DFT results

Q: What does r²SCAN give for hexagonal CGaHf₂ (space group P6₃/mmc, hexagonal)?
A: The plasma energy (a) is 5.0 eV and the plasma energy (c) is 2.1 eV.

Task: estimate the PBEsol with spin–orbit coupling result for tetragonal HfSiV (space group P4/nmm, tetragonal).
Answer: plasma energy (a) 4.0 eV and plasma energy (c) 2.7 eV